NbW8 in I4/mmm, #139, (001) plane strained biaxially by +1.5%
functional: r2SCAN meta-GGA
strain normal to the (001) plane: -1.072 %

RhSn2 in Cmce, -2% uniaxial strain along [100]
functional: DFT-LDA
remark: doubtful: the average over energy may be far from the value at the Fermi level itself, and can even change the other way
density of states within about 0.4 eV of the Fermi level: 0.394 states/eV per atom